Simulation summary

diamond cubic Si (Fd-3m), Au on Si's site next to Se on Si's site, charge +2, spin 1/2, about Cs symmetry, nucleus: Si with 3 Si at 2.32 to 2.35 Å and 1 Au at 2.41 Å, with the most spin / r²SCAN on HSE06 geometries (remark: the isotropic part lacks core polarization) / Si-29 contact hyperfine constant: -72.0 MHz / ²⁹Si anisotropic hyperfine parameter b (with A∥ = a + 2b): -27.9 MHz
4H-silicon carbide (P6<sub>3</sub>mc, No. 186), iridium dopant on a silicon site (Ir<sub>Si</sub>), 4H polytype, charge -2, spin 3/2, on the hexagonal site of Si, about C3v symmetry, nucleus: Si with 4 C at 1.83 to 1.90 Å, 3.07 Å from the atom with the most spin, mean of 6 alike / DD-PBE0 on HSE06 geometries (remark: the isotropic part lacks core polarization) / Si-29 contact hyperfine constant: -5.39 MHz / ²⁹Si anisotropic hyperfine parameter b (with A∥ = a + 2b): -0.22 MHz